tetragonal PbTiO3 [P4mm], N on O's site, on the 2c site with 2 Ti neighbours at a mean 1.97 Å
functional: HSE06
d_min(N–O), q = +3: 1.22 angstrom
displacement of N from the lattice site in charge state +3: 0.26 angstrom
d_min(N–O), q = +2: 1.32 angstrom
displacement of N from the lattice site in charge state +2: 0.19 angstrom
d_min(N–Ti), q = -1: 1.93 angstrom
displacement of N from the lattice site in charge state -1: 0.05 angstrom